Calculated properties

[r2SCAN+rVV10] Al2NiTi in P4/mmm, tetragonal: calculated density = 4.85 g/cm3, energy above the convex hull of competing phases = 15 meV/atom, E_coh = 4.90 eV/atom, density of states at the Fermi energy = 0.44 per eV per atom
[r2SCAN+rVV10] Ga2InZn2As3Te2 in C2, monoclinic: calculated density = 5.58 g/cm3, energy above the convex hull of competing phases = 41 meV/atom, E_coh = 3.05 eV/atom
[r²SCAN] Al7Pd16Hf6 in Fm-3m, cubic: calculated density = 10.67 g/cm3, energy above the convex hull of competing phases = -1 meV/atom, E_coh = 5.31 eV/atom, density of states at the Fermi energy = 0.47 per eV per atom
[r²SCAN] Pt8Fe in I4/mmm, tetragonal: calculated density = 19.86 g/cm3, energy above the convex hull of competing phases = -17 meV/atom, E_coh = 5.71 eV/atom, density of states at the Fermi energy = 0.83 per eV per atom
[r²SCAN] ScTaO4 in P21/c: calculated density = 6.75 g/cm3, energy above the convex hull of competing phases = 27 meV/atom, E_coh = 7.35 eV/atom
[r2SCAN+rVV10] Ta2O3(OH)4·5H2O in C2: calculated density = 3.93 g/cm3, energy above the convex hull of competing phases = 34 meV/atom, E_coh = 4.51 eV/atom
[r²SCAN] SrCs2O2 in R-3m, rhombohedral: calculated density = 4.91 g/cm3, energy above the convex hull of competing phases = 51 meV/atom, E_coh = 3.58 eV/atom
[r2SCAN+rVV10] SnTiPbO6 in P21/c, monoclinic: calculated density = 7.38 g/cm3, energy above the convex hull of competing phases = 16 meV/atom, E_coh = 5.28 eV/atom